At the HISS level, the oxygen vacancy near the interface between nitrided SiO2 and the polar faces of 4H-SiC (2.1 Å into the amorphous SiO2 from interface 1, the Si face, (0001), of 4H-SiC against nitrided SiO2, total charge 0, reaction: Si-Si + HF → Si-F + H-Si) (remark: one path at one site in one model; an end point may not be fully relaxed; not checked against measurements) shows an energy of the initial state relative to the neutral site alone and HF in the gas of -0.28 eV, an energy of the transition state relative to the neutral site alone and HF in the gas of 0.78 eV and an energy of the final state relative to the neutral site alone and HF in the gas of -2.89 eV.
At the HISS level, a normal Si-O bond near the interface of (001) monoclinic HfO2 on amorphous SiO2 (0.6 Å into the amorphous SiO2 from interface 1, total charge 0, reaction: Si-O + HF → Si-F + H-O) (remark: one path at one site in one model; the bonds that change differ from those named; an end point may not be fully relaxed; not checked against measurements) shows an energy of the initial state relative to the neutral site alone and HF in the gas of -0.32 eV, an energy of the transition state relative to the neutral site alone and HF in the gas of 1.57 eV and an energy of the final state relative to the neutral site alone and HF in the gas of 0.45 eV.
At the r²SCAN+rVV10 level, an O vacancy near the interface of GeO2 on Ge(001) (5.1 Å into the amorphous GeO2 from interface 2, total charge 0, reaction: Ge-Ge + HF → Ge-F + H-Ge) (remark: one path at one site in one model; may include a change elsewhere in the stack; not checked against measurements) shows an energy of the initial state relative to the neutral site alone and HF in the gas of -0.68 eV, an energy of the transition state relative to the neutral site alone and HF in the gas of 0.55 eV and an energy of the final state relative to the neutral site alone and HF in the gas of -1.47 eV.